First-principles data

orthorhombic Ti3Ir2NiGa2Si in Amm2, #38 by optB86b-vdW (remark: doubtful: it includes the strain energy of another functional's geometry) → enthalpy of mixing ΔH_mix from the P-62m end members Ti3Ir2NiGa3 and Ti3Ir2NiSi3 -19.52 meV atom⁻¹